According to GGA-PBEsol, a (001)-oriented film of TiIn (thickness ≈ 10 Å, indexed as {10-10} in the underlying hexagonal cell, Au substituted for the outermost In) has a DOS within ~0.2 eV of EF of 1.144 states/eV per atom, a spin polarization P close to the Fermi level of 13.77 % and a highest spin moment of any atom of 1.049 μ_B.